The Mg-H pair (Mg_Ga–H_i) in zinc-blende GaP (charge 0, Cs symmetry, local vibrational mode: the highest of 6, mainly a stretch of P-H) was studied in PBEsol at r2SCAN's lattice (remark: the cell may be too small; rough, as the stretch pulls hard on its neighbours), where its harmonic vibrational frequency (64-site supercell, single k-point) equals 2222 1/cm.

the aqueous conversion of [Sc(NH2O)(H2O)5]²⁺ (pentagonal bipyramidal, singlet, ligand bound by 1 O on N and 1 amine N) to [Sc(NH2O)(H2O)6]²⁺ (dodecahedral, singlet, ligand bound by 1 O on N and 1 amine N) (balanced by liquid water; ligand, in any protonation state: hydroxylamine) was studied in ωB97M-V/SMD//B3LYP-D4 with 12 explicit outer waters and a learned potential's vibrations (remark: not checked against measurements; unsure by about 10 kJ/mol), where its standard ΔG at 25 °C equals 7.0 kJ/mol.